Simulation summary

crystal, case, method, remark, 0 K thermochemical threshold energy [eV]
the gas-phase ion-pair formation e⁻ + GeMe3(CH2tBu) → GeMe2(CH2tBu)⁺ + CH3⁻ + e⁻, -, ωB97M-V//ωB97X-D3(BJ), not checked against measurements, 9.32
"e + Ru(NH3) → NH3+ + Ru- + e (ion-pair production, gas phase)", -, PBE0-D3(BJ)//ωB97X-D3(BJ), not checked against measurements; a ground state's spin is unsure; an atom's spin-orbit lowering may be too small, 9.65
gas-phase dissociative electron attachment e⁻ + RuCpEt(CO)2 → RuCp(CO)2⁻ + C2H5, -, r2SCAN-D4//ωB97X-D3(BJ), not checked against measurements, 0.19
"e + SiH3(CF3) → CF3 + SiH3+ + 2e (dissociative ionization, gas phase)", -, r2SCAN-D4//ωB97X-D3(BJ), not checked against measurements, 11.64
gas-phase dissociative electron attachment e⁻ + ZrF2(NMe2) → ZrF(NMe2)⁻ + F, -, PBE0-D3(BJ)//ωB97X-D3(BJ), not checked against measurements, 6.28
reaction SiH2(OH)2(g) + e⁻ → SiH(OH)2⁺(g) + H⁻(g) + e⁻, -, B2GP-PLYP-D3(BJ)//ωB97X-D3(BJ), not checked against measurements, 10.23
the gas-phase dissociative electron attachment e⁻ + CoO(OH) → CoO⁻ + OH, -, r2SCAN-D4//ωB97X-D3(BJ), not checked against measurements; a ground state's spin is unsure, 2.46
electron-impact ion-pair formation of Ba⁺ and H⁻ from gas-phase BaH, -, B2GP-PLYP-D3(BJ)//ωB97X-D3(BJ), not checked against measurements, 6.53
the gas-phase dissociative ionization e⁻ + SnMe2Br → SnMeBr⁺ + CH3 + 2 e⁻, -, B2GP-PLYP-D3(BJ)//ωB97X-D3(BJ), not checked against measurements, 9.69
Cl atom elimination from TiHCl3 upon gas-phase electron capture to leave the TiHCl2⁻ anion, -, r2SCAN-D4//ωB97X-D3(BJ), not checked against measurements, 2.76
gas-phase dissociative electron attachment e⁻ + NEt3 → CH3CH2N(CH2CH2)CH2CH3 + H⁻, parent molecule: triethylamine, B2GP-PLYP-D3(BJ)//ωB97X-D3(BJ), not checked against measurements, 3.68
gas-phase dissociative electron attachment e⁻ + SiCl3(dmp) → SiCl3⁻ + dmp, dmp: 3-dimethylaminopropyl, r2SCAN-D4//ωB97X-D3(BJ), not checked against measurements, 0.88
the gas-phase dissociative ionization e⁻ + RuH(CO) → RuH⁺ + CO + 2 e⁻, -, ωB97M-V//ωB97X-D3(BJ), not checked against measurements; a ground state's spin is unsure, 10.19
"gas-phase electron collision with CF3CH=CHCF3 that yields a singly charged atomic fluorine cation, neutral CF3CHCHCF2 and 2 free electrons", "parent molecule: (E)-1,1,1,4,4,4-hexafluoro-2-butene", CCSD(T)//ωB97X-D3(BJ), -, 22.20
the gas-phase ion-pair formation e⁻ + BH(NEt2) → B(NEt2)⁺ + H⁻ + e⁻, -, PBE0-D3(BJ)//ωB97X-D3(BJ), not checked against measurements, 10.16
the gas-phase dissociative ionization e⁻ + TiMeF2 → TiF2⁺ + CH3 + 2 e⁻, -, ωB97M-V//ωB97X-D3(BJ), not checked against measurements, 10.62